{"formula": "ε-GaSe(0001)/Na₂Se(110) heterostructure, coincidence cell 2", "xc": "r²SCAN+rVV10 with HSE06 band edges", "valence band offset (film relative to the substrate) [eV]": 0.0369, "conduction band offset (film relative to the substrate) [eV]": -1.13}
{"formula": "PaN(100) with an Ag(111) overlayer", "xc": "r²SCAN+rVV10", "W_sep [J/m^2]": 1.91, "smallest cross-interface atomic separation [Å]": 3.03, "junction contact potential [eV]": 1.82}
{"formula": "WSe2 on MoSi2N4", "xc": "r²SCAN+rVV10 with HSE06 band edges", "remark": "this method failed a lab check: barrier for holes", "valence band offset (bottom layer relative to the top layer) [eV]": -0.770}
{"formula": "1L-HfSSe/1L-MoSe₂", "xc": "r²SCAN+rVV10", "adhesion energy [meV/Å^2]": 15.6, "d_interlayer [Å]": 3.51, "interlayer dipole step [eV]": 0.0477}